Calculated properties

amorphous In-Ga oxide (In:Ga = 1:2), Ga atom (with a share of the trapped electrons; neighbours O at 1.82, 1.88 and 1.90 Å; nearest metal In at 2.58 Å; 1.65 Å from the defect) at an O vacancy with one H 3.6 Å away (charge -1; as H on metal; the missing O was bonded to 1 In and 2 Ga; the metals nearest to the vacant site are In at 1.5 Å, Ga at 1.7 Å, In at 2.5 Å, Ga at 3.0 Å and Ga at 3.3 Å) by DFT (r2SCAN) (remark: a learned potential made the glass; metals trap two of the electrons, and in HSE06 such forms are almost never as stable as charge +1) → change in atomic-sphere s occupancy Δns (same atom, with the defect minus without) 0.11